Task: estimate the MACE-MPA-0 (machine-learned potential) result for B2CTe (I-42d).
Answer: bulk modulus 173 GPa

Task: estimate the PET-OMat-S (machine-learned potential) result for BaSiZn (#187).
Answer: bulk modulus 42 GPa

Task: estimate the DFT (PBEsol) result for Ga3Ge4Pt4Ti (#215).
Answer: bulk modulus 135 GPa

Q: What does DFT (PBEsol) give for ordered BeS0.5Se0.5 (#122)?
A: The bulk modulus is 88 GPa.